DFT results

Task: estimate the DFT (PBEsol) result for fcc lanthanum.
Answer: bulk modulus 28 GPa
When it is measured, the bulk modulus is 24.8 GPa (fcc).

Q: What does DFT (PBE) give for Cu2RhAl (P4/mmm)?
A: The lowest optical phonon at the zone centre (negative if imaginary) is 156.9 cm⁻¹.